Calculated properties

GdCu intermetallic (Pm-3m, #221), (110) face, t_film = 14.6 Å by hybrid DFT (HSE06) -> work function 3.09 eV
Pt5Sn intermetallic (Cmmm, #65) by hybrid DFT (HSE06) -> DOS within ~0.2 eV of EF 0.623 states/eV per atom
Pt4NiCu5 intermetallic, (100) thin film, roughly 13 angstroms thick, using the ordered phase's crystallographic axes, outermost copper atoms replaced by cobalt by DFT (PBEsol) -> DOS within ~0.2 eV of EF 1.016 states/eV per atom, electron spin polarization in an energy window around EF -49.58 %, maximum local spin moment 2.079 Bohr magnetons
MgZn2Se2Te (Imm2, #44), (100) face, t_film = 4.1 Å by DFT (PBEsol) -> γ_surf 0.29 J m⁻²
cobalt phosphoselenide (P21/c, #14), (100) face, t_film = 16.6 Å by DFT-LDA (remark: doubtful: it includes the strain energy of another functional's geometry) -> γ_surf 0.81 J m⁻²
NiSiP2 (P-4m2, #115), point defect P(Ni)[0], periodic cell with 32 atoms by r²SCAN+rVV10 -> DOS within ~0.4 eV of EF 0.323 states/eV per atom
Sc3PdGe3 (scandium palladium germanide) (C2/m, #12) by MACE-MPA-0 (machine-learned potential) -> K0 94 GPa
Au5Cu, (010) film, about 8 Å thick ({11-20} on the underlying hexagonal axes), with Ag for the outermost Au by hybrid DFT (HSE06) -> work function 4.12 eV